| Crystal | System | Theory | Remark | Result |
|---|---|---|---|---|
| In-Zn-O in the amorphous phase (In:Zn at. ratio 1:2) | Zn atom (bonded to 4 O; 2.55 Å from the defect) at interstitial H (charge -1; as a hydroxyl; nearest metals Zn at 2.3 Å, In at 2.4 Å, Zn at 2.5 Å, Zn at 2.6 Å and In at 3.1 Å) | HSE06 on r2SCAN geometries | such values missed their lab check; a learned potential made the glass; it may ionize in a larger cell; metals trap two of the electrons, and in HSE06 such forms are almost never as stable as charge +1; includes a lasting rearrangement of the glass | ⁶⁷Zn quadrupolar coupling constant C_Q 24.7 MHz |
| amorphous In-Ga-Zn oxide (In:Ga:Zn = 1:2:1) | Zn atom (neighbours O at 1.90, 2.00, 2.01 and 2.08 Å; nearest metal Ga at 2.79 Å; 2.09 Å from the defect) at an O vacancy (charge +2; the missing O was bonded to 1 In and 2 Zn; nearest metals Zn at 2.0 Å, In at 2.0 Å, Zn at 2.1 Å, Ga at 3.5 Å and In at 3.7 Å) | LAK on r2SCAN geometries | such values missed their lab check; a learned potential made the glass; includes a lasting rearrangement of the glass | ⁶⁷Zn quadrupolar coupling constant C_Q 22.5 MHz; quadrupole asymmetry parameter η 0.76 |
| In-Zn-O in the amorphous phase (In:Zn at. ratio 1:3) | Zn atom (bonded to 4 O; 3.39 Å from the defect) at interstitial H (charge +1; as a hydroxyl; nearest metals Zn at 2.3 Å, Zn at 2.5 Å, Zn at 2.5 Å, Zn at 2.5 Å and In at 2.6 Å) | HSE06 on r2SCAN geometries | such values missed their lab check; a learned potential made the glass | ⁶⁷Zn quadrupolar coupling constant C_Q 15.1 MHz |
| amorphous In-Zn oxide (In:Zn = 1:5) | Zn atom (bonded to 4 O; 3.07 Å from the defect) at an O vacancy (charge 0; the missing O was bonded to 1 In and 3 Zn; nearest metals In at 2.1 Å, Zn at 2.2 Å, Zn at 2.5 Å, Zn at 2.7 Å and Zn at 3.1 Å) | HSE06 on r2SCAN geometries | such values missed their lab check; a learned potential made the glass; it may ionize in a larger cell | ⁶⁷Zn quadrupolar coupling constant C_Q 28.1 MHz |
| amorphous Ga-Zn oxide (Ga:Zn = 1:1) | Zn atom (bonded to 4 O; 3.80 Å from the defect) at interstitial H (charge -1; as H on metal; nearest metals Zn at 1.6 Å, Zn at 1.8 Å, Ga at 3.1 Å, Ga at 3.2 Å and Zn at 3.3 Å) | LAK on r2SCAN geometries | such values missed their lab check; a learned potential made the glass; usually not the lowest form at this charge | ⁶⁷Zn quadrupolar coupling constant C_Q 22.4 MHz |
| Ga-Zn-O in the amorphous phase (Ga:Zn at. ratio 1:5) | Zn atom (bonded to 4 O; 2.58 Å from the defect) at an O vacancy holding two H (charge +2; as one H on metal and a hydroxyl; the missing O was bonded to 2 Ga and 1 Zn; nearest metals Ga at 1.7 Å, Zn at 2.0 Å, Ga at 2.9 Å, Zn at 3.0 Å and Ga at 3.3 Å) | HSE06 on r2SCAN geometries | such values missed their lab check; a learned potential made the glass | ⁶⁷Zn quadrupolar coupling constant C_Q 17.4 MHz |
| amorphous In-Zn oxide (In:Zn = 2:1) | Zn atom (with a share of the trapped electrons; neighbours O at 1.96, 1.98 and 2.07 Å; nearest metal In at 2.62 Å; 3.88 Å from the defect) at interstitial H (charge -1; as a hydroxyl; nearest metals Zn at 2.5 Å, In at 2.6 Å, In at 2.6 Å, Zn at 2.7 Å and In at 2.9 Å) | r2SCAN | such values missed their lab check; a learned potential made the glass; it may ionize in a larger cell; metals trap two of the electrons, and in HSE06 such forms are almost never as stable as charge +1; includes a lasting rearrangement of the glass; the sign means little, as η is near 1 | ⁶⁷Zn quadrupolar coupling constant C_Q -15.3 MHz; quadrupole asymmetry parameter η 0.86 |
| amorphous indium gallium zinc oxide with an atomic ratio of In:Ga:Zn = 1:3:2 | Zn atom (bonded to 4 O; 2.32 Å from the defect) at interstitial H (charge -1; as H on metal; nearest metals Ga at 1.6 Å, Zn at 2.3 Å, Zn at 2.4 Å, Ga at 2.7 Å and Zn at 3.1 Å) | LAK on r2SCAN geometries | such values missed their lab check; a learned potential made the glass; usually not the lowest form at this charge | ⁶⁷Zn quadrupolar coupling constant C_Q 32.7 MHz |